{"compound": "free-standing HfO2 slab (parent phase: polar orthorhombic Pca21, orientation: (001), cation layers: 6)", "system": "polar axis c, each 1 by 2 cell of 52 Å² takes up 2 OH⁻ on the positive face and as many H⁺ on the negative, and has 1 O vacancy plus mid-film doping with 2 La for Hf", "method": "LDA on r²SCAN+rVV10 geometries", "remark": "not checked against measurements; the doped film is only metastable; includes a rearrangement of a face", "La dopant formation energy with hexagonal La2O3 as source and monoclinic HfO2 as sink [eV per La]": 0.017}